Computed values

Q: What does r²SCAN+rVV10 give for a shorted capacitor of wurtzite Al0.67Sc0.33N (0001) between Ru-ended RuAl(001) electrodes (8 cation planes thick, ordered alloy with zigzag chains of the rarer cation, CsCl-type RuAl strained to fit the film, abrupt single-domain model, at the interface that the polarization points toward) (remark: not checked against measurements; the electrode is strained by up to 5.5%)?
A: The N(film)–Ru(electrode) contacts per unit interface area is 10.9 per nm², the d_min(N_film–Ru_electrode) is 2.34 Å, the average contact length d_avg from nitrogen in the film to ruthenium in the electrode is 2.43 Å, the Al(film)–Ru(electrode) contacts per unit interface area is 24.1 per nm², the d_min(Al_film–Ru_electrode) is 2.43 Å and the average contact length d_avg from aluminum in the film to ruthenium in the electrode is 2.67 Å.

Q: What does r²SCAN+rVV10 give for a shorted capacitor of wurtzite GaN (0001) between O-ended RuO2(101) electrodes (8 cation planes thick, rutile RuO2 strained to fit the film, single domain, at the interface that the polarization points away from) (remark: not checked against measurements; the electrode is strained by up to 5.2%; an electrode reconstructed; an interface reacted)?
A: The N(film)–Ru(electrode) contacts per unit interface area is 12.8 per nm², the d_min(N_film–Ru_electrode) is 1.72 Å, the average contact length d_avg from nitrogen in the film to ruthenium in the electrode is 2.07 Å, the Ga(film)–O(electrode) contacts per unit interface area is 11.4 per nm², the d_min(Ga_film–O_electrode) is 1.85 Å and the average contact length d_avg from gallium in the film to oxygen in the electrode is 1.93 Å.

Q: What does r²SCAN+rVV10 give for a short-circuited Ru(0001)/Hf₀.₅Zr₀.₅O₂(111)/Ru(0001) capacitor with a polar Pca2_1 film (6 cation planes thick, ordered alloy, hcp Ru strained to fit the film, abrupt single-domain model, polarization counted from cubic fluorite, with 1/2 N added for each outermost cation at its top interface, polarized away from the top interface, at the interface that the polarization points away from) (remark: not checked against measurements)?
A: The N(film)–Ru(electrode) contacts per unit interface area is 13.3 per nm², the d_min(N_film–Ru_electrode) is 1.89 Å, the average contact length d_avg from nitrogen in the film to ruthenium in the electrode is 1.95 Å, the O(film)–Ru(electrode) contacts per unit interface area is 8.8 per nm², the d_min(O_film–Ru_electrode) is 2.17 Å and the average contact length d_avg from oxygen in the film to ruthenium in the electrode is 2.26 Å.

Task: estimate the r²SCAN+rVV10 result for a w-Al₀.₆₇Sc₀.₃₃N(0001) capacitor with RuO₂-terminated SrRuO₃(001) electrodes under short-circuit boundary conditions (8 cation planes thick, ordered alloy with zigzag chains of the rarer cation, cubic perovskite SrRuO3 strained to fit the film, single domain, at the interface that the polarization points toward) (remark: not checked against measurements; the electrode is strained by up to 6.2%; an electrode reconstructed; an interface reacted).
Answer: N(film)–Ru(electrode) contacts per unit interface area 7.2 per nm², d_min(N_film–Ru_electrode) 1.71 Å, average contact length d_avg from nitrogen in the film to ruthenium in the electrode 2.15 Å, Al(film)–O(electrode) contacts per unit interface area 8.4 per nm², d_min(Al_film–O_electrode) 1.77 Å and average contact length d_avg from aluminum in the film to oxygen in the electrode 1.80 Å

Q: What does r²SCAN+rVV10 give for WZ AlN(0001) between (0001)-oriented ruthenium plates with no voltage across them (10 cation planes thick, hcp Ru strained to fit the film, abrupt single-domain model, at the interface that the polarization points away from) (remark: not checked against measurements)?
A: The N(film)–Ru(electrode) contacts per unit interface area is 16.0 per nm², the d_min(N_film–Ru_electrode) is 2.16 Å, the average contact length d_avg from nitrogen in the film to ruthenium in the electrode is 2.30 Å, the Al(film)–Ru(electrode) contacts per unit interface area is 20.0 per nm², the d_min(Al_film–Ru_electrode) is 2.76 Å and the average contact length d_avg from aluminum in the film to ruthenium in the electrode is 2.96 Å.